DFT results

crystal  space group  functional  result
Sr2Pb2ErCu3O8  P4/mmm  r2SCAN+U  Vzz at the Sr nucleus -0.93 ×10²¹ V/m²; quadrupole asymmetry parameter for strontium 0.00; absolute value of eQV_zz/h at the strontium nucleus 6.85 MHz; max. NQR freq. (Sr) 1.14 MHz; Vzz at the Pb nucleus -62.2 ×10²¹ V/m²; quadrupole asymmetry parameter for lead 0.00
orthorhombic NiPtZn6  Fmmm, No. 69  r²SCAN  volume 13.4 Å^3/atom
hexagonal BaIr3Ga2  P6/mmm, No. 191  r²SCAN  ρ × λ (worst axis) 19.4 ×10⁻¹⁶ Ω m²
orthorhombic ZrTi2Te  Cmcm, No. 63  r²SCAN  4d-projected local density of states at the Fermi level per eV per zirconium atom 1.00; 3d-projected local density of states at the Fermi level per eV per titanium atom 0.56; 5s-projected local density of states at the Fermi level per eV per tellurium atom 0.011; 5p-projected local density of states at the Fermi level per eV per tellurium atom 0.073